r2SCAN gives ZrRhIrPt (Pmmm) a PDOS(EF) of zirconium 4d orbitals per eV per atom of Zr of 0.20, a PDOS(EF) of rhodium 4d orbitals per eV per atom of Rh of 0.62, a PDOS(EF) of iridium 5d orbitals per eV per atom of Ir of 0.60 and a PDOS(EF) of platinum 5d orbitals per eV per atom of Pt of 0.34.

r2SCAN gives Pd₂Ge₃ (Pnma) a PDOS(EF) of palladium 4d orbitals per eV per atom of Pd of 0.10, a PDOS(EF) of germanium 4s orbitals per eV per atom of Ge of 0.034 and a PDOS(EF) of germanium 4p orbitals per eV per atom of Ge of 0.20.